Simulation summary

formula, symmetry, system, theory, remark, result
Hf₃TaS₂Se₆, P2/m, "two-dimensional crystal, 2-layer-thick film", r2SCAN+D3(BJ), -, work function φ 5.04 eV
ordered Sc₀.₆Ga₀.₄N, -, "thin film exposing the (001) face, ~8 Å thick ({110} of the parent cubic lattice)", DFT (PBEsol), -, cell length a 3.094 angstrom; cell parameter along the b axis 4.440 angstrom; mean nearest-neighbour distance 2.085 angstrom; out-of-plane distance between the outermost atoms 5.970 angstrom
PtBiAs, P2₁3, -, HSE06 hybrid DFT, doubtful: it includes the strain energy of another functional's geometry, E_f -0.46 eV/atom
CsVAsPS₇, P1, -, DFT (PBEsol), -, "maximum site-projected spin moment 1.621 μB; E_mix (ref. CsVP₂S₇ and CsVAs₂S₇, both C2) -4.519 meV per atom; near-Fermi-level density of states (DOS, window half-width ≈ 0.4 eV) 0.273 states/eV per atom; spin polarisation in the vicinity of the Fermi level 93.81 %"